{"formula": "monoclinic gallia", "case": "substitutional As on the Ga site (AsGa), on the Ga site with 6 O neighbours at a mean 2.00 Å, net spin 1 μB at charge +1 and 0 μB at charge 0, in a metastable form at charge +1", "xc": "r²SCAN", "remark": "one charge is never the lowest (negative U)", "ΔQ (+1/0) [amu^½ Å]": 2.20, "largest shift in atomic position between the relaxed +1 and 0 charge states [angstrom]": 0.18}
{"formula": "quartz-type germanium oxide", "case": "O vacancy defect (VO), net spin 1 μB at charge +1 and 0 μB at charge 0, in a metastable form at charge 0", "xc": "HSE06", "remark": "one charge is never the lowest (negative U)", "ΔQ (+1/0) [amu^½ Å]": 4.12, "largest shift in atomic position between the relaxed +1 and 0 charge states [angstrom]": 0.39}